Task: estimate the MACE-MPA-0+D3(BJ) (machine-learned potential) result for ordered In$_{0.5}$Ga$_{0.5}$Se [P3m1].
Answer: atomic volume 27.3 Å3/atom

Task: estimate the PBEsol result for the (11$\bar{2}$0) surface plane of Si$_2$CGe [P3m1] (5.2-Å-thick slab).
Answer: mean nearest-neighbor separation 2.059 angstrom, geometric slab thickness excluding atomic radii 4.698 angstrom and closest atom–atom distance 1.804 angstrom

Q: What does r2SCAN give for ordered Mg$_{0.5}$Zn$_{0.5}$O [R3m]?
A: The formation energy from the elements is -2.28 eV/atom.

Task: estimate the LDA result for CaMn2PAs [P3m1].
Answer: atomic volume 16.4 Å3/atom

Task: estimate the PBEsol result for the (100) surface plane of VSnO$_4$ [Cmmm] (13.0-Å-thick slab).
Answer: mean nearest-neighbor separation 1.902 angstrom, geometric slab thickness excluding atomic radii 12.85 angstrom and closest atom–atom distance 1.746 angstrom

Task: estimate the r2SCAN result for a substitutional Cu dopant in face-centered cubic palladium (doped with 6.25% copper) (remark: doubtful).
Answer: density of states within about 0.4 eV of the Fermi energy 1.441 states/eV per atom

Task: estimate the PET-MAD-S 1.6 (machine-learned potential) result for the (110) surface of rock-salt PbSe [Fm-3m] (14.9 Å film).
Answer: γ$_{surf}$ 0.42 J m-2

Q: What does PBE give for CaMgF4 [P4/mmm]?
A: The maximum zone-centre phonon frequency ω$_{max}$ of the modelled cell is 438.3 cm⁻¹.